When Ni2Mo2Si3Ge (P4mm) is calculated with MACE-MPA-0 (machine-learned potential), the volume is 13.1 Å³ per atom.
We ran GGA-PBEsol on monoclinic AlScLu2O6 (C2/m) (+3% uniaxial strain along [010]) and found that its volume is 11.2 Å³ per atom.
When triclinic K2H4FeS2O10 (P-1) is calculated with PBEsol+U, the largest spin moment on one atom is 3.666 μB.
When rhombohedral C5P4 (R3c) is calculated with BEEF-vdW, the formation energy is 0.98 eV per atom.
We ran GGA-PBEsol on rhombohedral Zn4BeS3Se2 (R3m) and found that its volume is 19.4 Å³ per atom.
We ran r²SCAN on BaPb3S4 (Cmmm) and found that its formation energy is -1.10 eV per atom.
When hexagonal TiW2Se6 (P-6m2) is calculated with TM (remark: doubtful: it includes the strain energy of another functional's geometry), the formation energy is -0.73 eV per atom.
When tetragonal Al4InAs4Sb (I-4m2) (on the lattice of GaAl4As4Sb) is calculated with PET-OMat-S (machine-learned potential), the shear modulus (Hill average) is 32.33 GPa, the Young's modulus (Hill average) is 84.29 GPa, the elastic constant C11 is 122.4 GPa, the elastic constant C12 is 35.36 GPa, the elastic constant C13 is 57.63 GPa and the elastic constant C33 is 97.63 GPa.
We ran GGA-PBEsol on orthorhombic MgCaSrPAs (Cmc2_1) (+3.6% biaxial strain in the (100) plane, other dimensions held) and found that its hole mass (harmonic mean over directions) is 0.422 m_e, its energy relative to the unstrained cell is 18.97 meV/atom and its mean in-plane stress, positive in tension is 3.182 GPa.
When cubic PtNb (Pm-3m) is calculated with RPA@r2SCAN, the energy relative to the Pmma structure is 375.9 meV/atom.
When orthorhombic AgRb2P (Cmcm) is calculated with r²SCAN, the lowest optical phonon at the zone centre (negative if imaginary) is 52.38 cm⁻¹.
We ran r²SCAN on tetragonal ordered Mg0.6Hg0.4Se (I-4m2) (+1.5% biaxial strain in the (001) plane, other dimensions held) and found that its mean electron effective mass is 0.14 electron masses.
We ran rev-vdW-DF2 on AuCN (R3m) and found that its calculated band gap is 2.97 eV.
When CoNiCu3 (Imm2) (at 5 GPa) is calculated with GGA-PBEsol, the density of states within about 0.2 eV of the Fermi level is 0.968 states/eV per atom, the spin polarisation near the Fermi level is -60.45 % and the largest spin moment on one atom is 1.525 μB.
When monoclinic ordered Cd0.75Hg0.25Se (Pm) (-3.6% biaxial strain in the (100) plane) is calculated with r²SCAN, the volume is 28.0 Å³ per atom.
We ran PET-MAD-S 1.6 (machine-learned potential) on tetragonal Sn2Ru (I4/mcm) and found that its formation energy is -0.09 eV per atom.
We ran GGA-PBEsol on monoclinic ordered Ga0.375Al0.625N (Pm) (Pm order with 58% unlike pairs) and found that its energy relative to the Pm order with 50% unlike pairs is -1.988 meV/atom.
When CdSnP2 (Amm2) is calculated with GGA-PBEsol (remark: doubtful: it relaxed to a cell whose proportions differ from the given one's by over 8%), the volume is 25.3 Å³ per atom.
We ran HSE on tetragonal InAgTe2 (I-42d) (at 1 GPa) and found that its change in volume is -2.366 %.
We ran r²SCAN on In5GaAlN7 (R3m) and found that its lattice constant a is 3.191 Å, its lattice constant c is 55.10 Å, its density is 7.883 g/cm³, its mean distance to the nearest neighbour is 2.239 Å, its shortest distance from In to its first shell of neighbours is 2.295 Å and its longest distance from In to its first shell of neighbours is 2.325 Å.
We ran DFT-LDA on Sn3Si (Imm2) (at 0.5 GPa) and found that its calculated band gap is 0.00 eV.
We ran WC on Y4SnWS2 (P2/m) and found that its density of states within about 0.2 eV of the Fermi level is 0.657 states/eV per atom.
When rhombohedral KClF6 (R-3m) is calculated with PET-MAD-S 1.6 (machine-learned potential), the volume is 14.8 Å³ per atom.
We ran r2SCANh on monoclinic LaHO2 (P2_1/m) and found that its calculated smallest direct gap is 5.441 eV.
We ran HSE on NaH (P63mc) (on the lattice of AgH) and found that its calculated smallest direct gap is 5.931 eV.
We ran r2SCANh on tetragonal Hg2Cd2MgTe5 (I-4m2) (+2% uniaxial strain along [001]) and found that its calculated band gap is 1.02 eV.
We ran HSE on tetragonal AlZn7Na2 (P-4m2) and found that its volume is 19.2 Å³ per atom.
When a sheet of Sb2S3 is calculated with r²SCAN, the electron affinity is 4.08 eV.
When tetragonal Sn2AuPd9 (P4/mmm) is calculated with BLYP (remark: doubtful: it includes the strain energy of another functional's geometry), the formation energy is -0.14 eV per atom.
We ran M06-SX on monoclinic Cu2MgSiTe3S (Pc) and found that its calculated band gap is 1.92 eV.
We ran PET-OMAD-S+D3(BJ) (machine-learned potential) on ilmenite-type ZnGeO3 (R-3) (+3% shear strain between [1-100] and [0001]) and found that its energy relative to the unstrained cell is 0.838 meV/atom and its shear stress is 0.970 GPa.
When Cs3KF4 (R3m) is calculated with r²SCAN, the formation energy is -2.85 eV per atom.